Calculated properties

We ran RPBE on r²SCAN+rVV10 geometries on a shorted capacitor of polar (Pca21) Hf0.5Zr0.5O2 (001) between Mo(110) electrodes (8 cation planes thick, ordered alloy, bcc Mo strained to fit the film, abrupt single-domain model, polarization counted from cubic fluorite, with Ti in place of the metal of the electrode's first plane at its top interface, polarized away from the top interface) (remark: not checked against measurements) and found that its out-of-plane electric field in the film (negative if it opposes the polarization) is 3.0 MV/cm.
When a shorted capacitor of tetragonal (P4mm) PbTiO₃ (001) on SrO-ended SrRuO₃(001) and under Au(001) (17 cation planes with TiO₂ terminal layers, cubic perovskite SrRuO₃ plus fcc Au taking the film's in-plane lattice constant, abrupt single-domain, final polarization downward from spontaneous switching of the opposite starting polarity) is calculated with PBEsol on r²SCAN+rVV10 geometries (remark: not checked against measurements; the top electrode is strained by up to 5.7%; sensitive to the k-mesh; carriers spilled into the film in r2SCAN+rVV10, so barriers and fields reflect a pinned band edge, not the interface), the out-of-plane electric field in the film (negative if it opposes the polarization) is -3.4 MV/cm.